DFT results

r2SCAN+rVV10 run on OH-terminated α-cristobalite SiO2(101) bearing 4.9 single Si–OH groups per square nanometer, O atom (in C3H7Cl2HfO; bonded to C and Hf) of the adsorbed product of the step O-HfCl3* + iPrOH → O-HfCl2(OiPr)* + HCl (earlier: HfCl4 binds at O-H and loses Cl as HCl), areal coverage of 0.61 per square nanometer (remark: the product may have lower forms) finished: oxygen–carbon bond length = 1.42 Å, oxygen–hafnium bond length = 1.87 Å, height along the surface normal, measured from the adsorbate-free slab's topmost heavy atom = 2.4 Å